Calculated properties

crystal  space group  case  method  remark  result
PtSiGe  Imma  -  TM  -  DOS within ~0.4 eV of E_F 0.339 states/eV per atom
Al4 Cu2 Ni1 Rh1  #38  -  optPBE-vdW  -  DOS within ~0.4 eV of E_F 0.299 states/eV per atom
La2CoPt3Ge4  P-4m2  spins alternating (100) planes  GGA-PBEsol  -  DOS within ~0.4 eV of E_F 0.615 states/eV per atom; largest atomic spin magnetic moment 0.824 μ_B; ΔE vs. the FM-initialized calculation 79.29 meV per Co atom
Nb1 S1 Te1  #8  at 3 gigapascals  rev-vdW-DF2  doubtful: the average over energy may be far from the value at the Fermi level itself, and can even change the other way  DOS within ~0.4 eV of E_F 0.693 states/eV per atom
Ca1 Ga4 Pt6 Sr1  #191  -  GGA-PBEsol  doubtful  DOS within ~0.4 eV of E_F 0.244 states/eV per atom
Ir7 Sb1  #225  -  DFT-LDA  -  DOS within ~0.4 eV of E_F 0.755 states/eV per atom
TaNb2Co2Al7  Cm  +1.5% uniaxial strain along [010]  rMS-RPBEl  -  DOS within ~0.4 eV of E_F 0.634 states/eV per atom
Sc8AsP5Te2  Immm  -  MS1  -  DOS within ~0.4 eV of E_F 0.262 states/eV per atom
Mn1 Pt6 Sc4 Ti1  #164  -  GGA-PBEsol  -  DOS within ~0.4 eV of E_F 0.722 states/eV per atom; spin polarization near the Fermi level -8.72 %; largest atomic spin magnetic moment 3.221 μ_B
Ta2Ir5RuC4  I4/mmm  -  GGA-PBEsol  -  DOS within ~0.4 eV of E_F 0.403 states/eV per atom
Ni9 Sb2 Zn1  #123  -  vdW-DF2  -  DOS within ~0.4 eV of E_F 0.999 states/eV per atom; spin polarization near the Fermi level -7.04 %; largest atomic spin magnetic moment 0.189 μ_B
Fe12 Ga1 Ge3  #44  AFM, alternating (010) planes  GGA-PBEsol  -  DOS within ~0.4 eV of E_F 1.280 states/eV per atom; largest atomic spin magnetic moment 1.687 μ_B; total energy with respect to the ferromagnetically initialised solution 109.3 meV per Fe atom; spin polarization near the Fermi level 0.67 %
Co4 Fe1 Ni12 Pt1  #2  uniaxial strain ∥ [100]: +2%, transverse dimensions constant  HSE12  -  DOS within ~0.4 eV of E_F 0.182 states/eV per atom; spin polarization near the Fermi level 6.22 %; largest atomic spin magnetic moment 3.421 μ_B
VRe3Te8  R-3m  -  r²SCAN-L  -  DOS within ~0.4 eV of E_F 0.772 states/eV per atom
HfMo2CrN4  P-6m2  P-6m2 order with 14% unlike pairs  r²SCAN  -  DOS within ~0.4 eV of E_F 0.330 states/eV per atom; spin polarization near the Fermi level 12.88 %; largest atomic spin magnetic moment 2.352 μ_B
LaMnRuP2  C2  -  GGA-PBEsol  -  DOS within ~0.4 eV of E_F 0.625 states/eV per atom; E − E(I-4m2 ordering) -19.65 meV atom⁻¹
Mn2Fe2PtNi3  C2/m  -  HSE  -  DOS within ~0.4 eV of E_F 0.305 states/eV per atom; spin polarization near the Fermi level -27.46 %; largest atomic spin magnetic moment 4.091 μ_B
Co1 Ni3 Si4 Ti4  #6  -  DFT-LDA  -  DOS within ~0.4 eV of E_F 0.672 states/eV per atom
Au1 Pd2 Te6  #163  -  WC  -  DOS within ~0.4 eV of E_F 0.526 states/eV per atom
Al2 B5 N4 Sb3  #160  -  SOGGA  -  DOS within ~0.4 eV of E_F 0.224 states/eV per atom
Ca1 Cd1 Cu4 O6  #25  +1% biaxial strain in (001), no Poisson relaxation  revTPSS  -  DOS within ~0.4 eV of E_F 0.296 states/eV per atom
YSi3  I4/mmm  -  SCAN  -  DOS within ~0.4 eV of E_F 0.343 states/eV per atom
BaPb3  R-3m  -  PBEsol+D3  -  DOS within ~0.4 eV of E_F 0.505 states/eV per atom
As1 P2 Sb5 Ti8  #42  -  r²SCAN  -  DOS within ~0.4 eV of E_F 0.689 states/eV per atom